Within rev-vdW-DF2, the BHOC(CH3)(CHC(CH3)(O)) surface species on Rh(211) (remark: a bond is so stretched that an adsorbate may be little more than its pieces; some starts fell apart, so it may be short-lived) is found to have a longest intra-adsorbate C-C bond length of 1.51 Å.
Within rev-vdW-DF2, CH3CH2CH2CH3 on the (10-11) surface of ruthenium is found to have a longest intra-adsorbate C-C bond length of 1.53 Å and a C–H bond length in the adsorbate of 1.14 Å.